When molybdenum at an interstitial site (Mo(i)) in stibnite (Sb2S3) is calculated with r2SCAN+rVV10 (remark: this charge state isn't settled), the net atomic charge of Mo from Bader analysis, defect charge state +6 is 1.58 e, the net atomic charge of Mo from Bader analysis, defect charge state +4 is 1.44 e, the net atomic charge of Mo from Bader analysis, defect charge state +3 is 1.31 e, the net atomic charge of Mo from Bader analysis, defect charge state -1 is 1.01 e, the net atomic charge of Mo from Bader analysis, defect charge state -2 is 0.91 e and the net atomic charge of Mo from Bader analysis, defect charge state -3 is 0.76 e. When a molybdenum substitutional on aluminum (MoAl) in Ga7AlAs8 (gallium aluminum arsenide) (space group F-43m, cubic) (ordered phase of the alloy) is calculated with r2SCAN (remark: this charge state isn't settled), the net atomic charge of Mo from Bader analysis, defect charge state 0 is 0.87 e.